formula, symmetry, functional, result
Hf3Pt2CuInGe2, P3m1, DFT-HSE06, computed smallest valence-to-conduction band separation at the same k-point 1.44 eV; computed fundamental gap including spin–orbit effects 0.82 eV
Ga3Al5N8, I-43m, DFT-HSE06, computed smallest valence-to-conduction band separation at the same k-point 4.49 eV